Calculated properties

2H-MoTe2 [P63/mmc], Cu on Mo's site by r2SCAN+rVV10 with HSE06 band edges (remark: less sure for a partly filled d or f shell; this method missed its lab check) → transition level ε(0/+) measured from the VBM 0.37 eV, donor ionization energy (0/+) 0.82 eV
ferroelectric orthorhombic hafnia, N substitutional on O, 3-coordinate O site, mean O–Hf bond length 2.10 Å, spin-only moments 1 μB (charge +4) and 0 μB (charge +3) by HISS (remark: it has rearranged away from the named sites; one charge is never the lowest (negative U); this method missed its lab check) → transition level ε(3+/4+) measured from the VBM 1.41 eV, transition level ε(3+/4+) measured down from the CBM 5.56 eV
Ge4SeS3 [P-1, no. 2], Sc substitutional on Ge, ordered alloy, Wyckoff position 2i, coordinated by 3 S at an average distance of 2.44 Å by DD-RSH-CAM (remark: a less sure level; less sure for a partly filled d or f shell; this method missed its lab check) → transition level ε(0/+) measured from the VBM 1.25 eV, donor ionization energy (0/+) 0.32 eV
hafnon (hafnium orthosilicate), Al substitutional on Si neighboring an O vacancy, lowest-energy configuration for each charge state by hybrid DFT (HSE06) (remark: the pair may not be bound; not checked against measurements) → acceptor ionization energy (−/0) 4.16 eV, rate of change with pressure of ET − EV for the (0/-1) level -4 meV/GPa, pressure coefficient of the (0/-1) transition level relative to the conduction band, as depth below the CBM 29 meV/GPa
silicon carbodiimide nitride [Aea2, no. 41], Li substitutional on C by r2SCAN with HSE06 band edges (remark: the host's gap may be too narrow) → transition level ε(+/2+) measured from the VBM 2.09 eV, transition level ε(+/2+) measured down from the CBM 3.68 eV, transition level ε(0/+) measured from the VBM 2.86 eV, donor ionization energy (0/+) 2.91 eV
HfZrO4 [P21], Pt on Zr's site, an ordered alloy by hybrid DFT (HSE06) (remark: spin-orbit coupling matters here, and is left out; less sure for a partly filled d or f shell; the host's gap may be too narrow) → transition level ε(0/+) measured from the VBM 1.05 eV, donor ionization energy (0/+) 4.69 eV, transition level ε(4−/2−) measured from the VBM 4.17 eV, transition level ε(4−/2−) measured down from the CBM 1.57 eV
α-quartz silicon dioxide, Al substitutional on Si neighboring H at an interstitial site, spin state with total moment 0 μB for defect charge 0 and 1 μB for defect charge -1 by DFT (r2SCAN) (remark: one charge is never the lowest (negative U); this method missed its lab check) → acceptor ionization energy (−/0) 6.21 eV, transition level ε(−/0) measured down from the CBM 0.40 eV
an adatom of Ge on free-standing monolayer h-BN by hybrid DFT (HSE06) (remark: such values missed their lab check) → transition level ε(+/2+) measured from the VBM -1.31 eV, vacuum-aligned ε(+2/+1) -7.87 eV, transition level ε(0/+) measured from the VBM 1.22 eV, vacuum-aligned ε(+1/0) -5.35 eV, acceptor ionization energy (−/0) 4.97 eV, vacuum-aligned ε(0/-1) -1.60 eV
Al4Sb3As [P-43m, no. 215], Pt substitutional on Al, alloy with ordered site occupancies by DD-RSH-CAM (remark: spin-orbit coupling matters here, and is left out; less sure for a partly filled d or f shell; a charge may not be stable) → transition level ε(2−/−) measured from the VBM 1.42 eV, transition level ε(2−/−) measured down from the CBM 0.05 eV
2H-molybdenum disulphide [P63/mmc, no. 194], C substitutional on S, spin state with total moment 0 μB for defect charge 0 and 1 μB for defect charge -1 by hybrid DFT (HSE06) → acceptor ionization energy (−/0) 0.59 eV, transition level ε(−/0) measured down from the CBM 0.74 eV
beta-Si3N4 [P63/m], B on Si's site next to a vacancy of N, on the N site with 3 Si neighbours at a mean 1.73 Å, net spin 0 μB at charge 0 and 1 μB at charge -1 by hybrid DFT (HSE06) (remark: one charge is never the lowest (negative U)) → acceptor ionization energy (−/0) 4.83 eV, transition level ε(−/0) measured down from the CBM 0.94 eV
zinc-blende GaSb [F-43m], Ir on Ga's site by DD-RSH-CAM (remark: an unsure finite-size correction; spin-orbit coupling matters here, and is left out; less sure for a partly filled d or f shell; a charge may not be stable) → transition level ε(0/+) measured from the VBM 0.08 eV, donor ionization energy (0/+) 0.93 eV, transition level ε(2−/−) measured from the VBM 0.95 eV, transition level ε(2−/−) measured down from the CBM 0.06 eV
GaAl3P4 [P-43m], Ba on Al's site, an ordered alloy by hybrid DFT (HSE06) (remark: a charge may not be stable; a lower state may be missing; not checked against measurements) → transition level ε(+/2+) measured from the VBM 0.27 eV, transition level ε(+/2+) measured down from the CBM 2.03 eV
zinc-blende aluminum arsenide [F-43m, no. 216], Al-on-As antisite, spin state with total moment 2 μB for defect charge +2 and 3 μB for defect charge +1 by hybrid DFT (HSE06) (remark: one charge is never the lowest (negative U)) → transition level ε(+/2+) measured from the VBM 0.07 eV, transition level ε(+/2+) measured down from the CBM 2.02 eV
zinc-blende InP [F-43m], Cd on In's site next to P on In's site, in its lowest form at each charge by DD-r2SCAN → acceptor ionization energy (−/0) 1.32 eV, rate of change with pressure of ET − EV for the (0/-1) level -5 meV/GPa, pressure coefficient of the (0/-1) transition level relative to the conduction band, as depth below the CBM 92 meV/GPa
free-standing puckered GeSe ML with F at one Se site by r2SCAN+rVV10 (remark: such values missed their lab check) → transition level ε(0/+) measured from the VBM 0.54 eV, donor ionization energy (0/+) 1.06 eV, vacuum-aligned ε(+1/0) -4.45 eV